Computed values

Q: What does r²SCAN+rVV10 give for the reaction Si-Si + H2O → Si-OH + H-Si of one molecule with one Si-Si bond in silicon-rich hydrogenated amorphous silicon nitride (SiN:H) with 13% H (modelled as Si52N56H16) (at one 2.37 Å bond picked for a low product, with the attacked Si bonded to 3 N and 1 Si, and the leaving Si to 3 N and 1 Si at angles of 98°, 98° and 117° to the bond, in the product) (remark: the glass is a bond-switching model)?
A: The d(Si_attacked–Si_leaving) is 4.25 Å, the distance between the attacked Si and the O of the molecule is 1.64 Å, the d(O_molecule–H_transferred) is 5.67 Å and the distance between the leaving Si and the transferred H is 1.47 Å.